First-principles data

WSbOF9 (space group P4/n, #85) | the Bethe-Salpeter equation for an X-ray absorption spectrum (on r2SCAN's bands) | σ_abs at the first O K-edge XAS peak (BSE): 4.11 Mb
LiPdGe (space group P63/mmc, #194) | DFT-r2SCAN | average volume per atom: 15 Å3/atom
LuOsSi3 (space group I4mm, #107), spin-orbit: if heavy | Eliashberg theory (on r2SCAN's linear response, with PBEsol's spin-orbit correction) | superconducting transition temperature from isotropic Eliashberg theory: 4.6 K | superconducting transition temperature from anisotropic Eliashberg theory in r2SCAN, including any correction for spin-orbit coupling: 5.0 K | electron-phonon coupling constant λ: 0.69 | ω_log (r2SCAN, with any SOC correction): 17.2 meV | γ (r2SCAN, with SOC correction if any): 7.46 mJ/(mol K²) | clean-limit λ_L (r2SCAN, SOC-corrected where applicable): 59 nm
Sc4Hf2Tc3Al3 (space group P4/mmm, #123) | r2SCAN, with independent particles | optical constant k of the film at 365 nm: 2.96 | optical constant n of the film at a wavelength of 365 nm: 2.90
BaAgScTe3 (space group Pnma, #62), temperature: 300 | Boltzmann equation in r2SCAN | κ_l,avg (300 K, phonon BTE, r2SCAN): 1.02 W/mK | r2SCAN BTE phonon thermal conductivity κ_ph in the direction of poorest heat conduction at 300 K: 0.67 W/mK | ratio of maximum to minimum directional lattice thermal conductivity at 300 K from the Boltzmann transport equation with the r2SCAN functional: 2.41 | mean relative phonon linewidth at 300 K (BTE, r2SCAN): 4.30 % | relative coherence contribution to the lattice thermal conductivity at 300 K (BTE, r2SCAN): 13.87 %
BaGa(BO3)F2 (space group P63/m) | r2SCAN+rVV10 | E_form: -3.1 eV/atom
Sc2RuN (space group I4mm, #107) | DFT-r2SCAN (remark: the magnetic order is undecided) | maximum local moment m_max: 0.17 μB | magnetic polarization J: 0.04 T | Fermi-level spin polarization magnitude: 32 % | magnetic energy difference ΔE = E_other − E_FM (lowest-energy other order): 0.0 meV per magnetic atom
BaAg4Cd (space group Cmmm, #65) | DFT-PBEsol | E_form: -0.2 eV/atom